First-principles data

compound, symmetry, method, aggregate shear-wave velocity VS [km s⁻¹], Debye temperature from elastic constants [K]
Co₂GeV, I4/mmm, DFT-r2SCAN, 3.251, 477.1